Calculated properties

compound	system	functional	remark	Bader charge of the reacting Ti atom at the transition state [e]	Bader charge of the reacting H atom at the transition state [e]
NH2/NH-terminated β-Si3N4(0001) (6.0 and 6.0 nm⁻², respectively)	reaction N-Ti(NH2)(NMe2)2* + NH3 → N-Ti(NH2)2(NMe2)* + HNMe2 (co-reactant's ligand exchange; following N-H* + Ti(NMe2)4 → N-Ti(NMe2)3* + HNMe2 and then N-Ti(NMe2)3* + NH3 → N-Ti(NH2)(NMe2)2* + HNMe2; the grafted Ti is bonded to one NH of the surface), cell area 1.50 nm²	r2SCAN+rVV10	charges from the smooth valence density	2.13	0.50